Calculated properties

RPBE ΔSCF on r²SCAN+rVV10 geometries gives a Si atom (in C4H12NSi; bonded to N and 2 C, and to 2 Ta of the surface) of reacted SiMe2(NMe2)2 (split into C4H12NSi (on Ta) and C2H6N (on Ta)) on bare θ-TaN(0001), ending in Ta (surface coverage 1.12 nm⁻²) (remark: not checked against measurements; the surface is metastable, as it has a lower form; other products may be lower) a core-level Si 2p3/2 binding-energy shift (relative to Si bonded to 2 N and 2 C in gaseous SiMe2(NMe2)2, after adding the adsorbate-free surface's work function) of -0.68 eV.
r2SCAN meta-GGA gives the O_i-Si_Y associate in bixbyite Y2O3 (charge +1, C1 symmetry, local vibrational mode: the highest of 5, mainly a stretch of O-O) (remark: its lab check passed, but had no case like this) a ²⁸Si→³⁰Si isotope shift of the harmonic frequency for the defect's Si atom of -2.4 cm⁻¹, an isotopic shift in harmonic frequency when the defect's ¹⁶O is replaced by ¹⁸O of -24.7 cm⁻¹ and a ν_harm(¹⁸O) − ν_harm(¹⁶O) for substitution of one oxygen atom 1.47 Å from the O of the defect of -18.2 cm⁻¹.
RPBE//rev-vdW-DF2 predicts that the reaction COH* → CO* + H* on Ir(100) (remark: not checked against measurements) has a reaction energy relative to isolated adsorbed species, without coadsorbate interactions of -1.01 eV.
r2SCAN meta-GGA predicts that ordered B-for-Ga substitution (1 per 8 Ga sites) in As1 Ga1 (F-43m) (neutral Ga7BAs8 supercell, space group F-43m, uniaxial tension along [111], all other stress components relaxed) (remark: the structure may change to another form before the highest stress) has a [1-10] lateral strain at a longitudinal tensile strain of 22.5% of -1.5 %.
r²SCAN on HSE06 geometries gives the Pd_Zr defect in baddeleyite (ZrO2) (charge +1, spin 1/2, about C1 symmetry, nucleus: Pd with 6 O at 1.94 to 2.11 Å, part of the defect, 2.0 Å from the atom with the most spin) (remark: transition-metal guests' couplings missed their lab check; a lower, rearranged state exists; the orbital term is left out, and may be large) an axial term (A∥ − a)/2 of the hyperfine interaction with the palladium-105 nucleus of 6.44 MHz.
HSE06 on r²SCAN geometries predicts that an additional silver atom in the amorphous Si3N4 matrix (ensemble mean over amorphous models, lowest-energy site in each) (remark: not checked against measurements; a learned potential made the glass; the guest binds to a flaw of the glass in some cells; charge or spin leaves the guest in some cells) has a (2+/+) thermodynamic transition level above the valence band edge of 0.04 eV.
r2SCAN meta-GGA gives a Zn atom (bonded to 5 O at 2.01 to 2.36 Å) in amorphous In-Ga-Zn oxide (In:Ga:Zn = 1:3:6) (defect-free, quenched sample 5) (remark: such values missed their lab check; a learned potential made the glass) a C_Q (e²qQ/h) of ⁶⁷Zn of 16.5 MHz and an EFG tensor asymmetry of 0.28.
HSE06 hybrid DFT gives an O vacancy with added 2 H near the interface of monoclinic HfO2(001) on amorphous SiO2 (2.5 Å into the monoclinic HfO2 from interface 1) (remark: one site in one model; not checked against measurements) a passivation reaction energy (negative if exothermic) exchanging atoms with H2 molecules (Fermi level at mid-gap of monoclinic HfO2) of -1.20 eV.